crystal, symmetry, method, result
LiTl2BSe4, I-4, r2SCAN+rVV10, magnitude of the B quadrupole coupling constant 0.078 MHz; highest B NQR frequency 0.039 MHz; electric field gradient (EFG) Vzz at selenium nuclei -25.7 ×10²¹ V/m²; EFG asymmetry (Se) 0.79
CsLiSnBr6, P312, r2SCAN+rVV10, magnitude of the Li quadrupole coupling constant 0.0071 MHz; highest Li NQR frequency 0.0035 MHz; electric field gradient (EFG) Vzz at tin nuclei -0.41 ×10²¹ V/m²; EFG asymmetry (Sn) 0.00; electric field gradient (EFG) Vzz at bromine nuclei 37.7 ×10²¹ V/m²; EFG asymmetry (Br) 0.19
Na4InSbO6, C2, r²SCAN, magnitude of the Sb quadrupole coupling constant 27.3 MHz; highest Sb NQR frequency 7.65 MHz
SrAlO(BO3), Pccn, r²SCAN, magnitude of the Al quadrupole coupling constant 4.00 MHz; highest Al NQR frequency 1.13 MHz; electric field gradient (EFG) Vzz at boron nuclei 2.60 ×10²¹ V/m²; EFG asymmetry (B) 0.26; magnitude of the B quadrupole coupling constant 2.55 MHz; highest B NQR frequency 1.29 MHz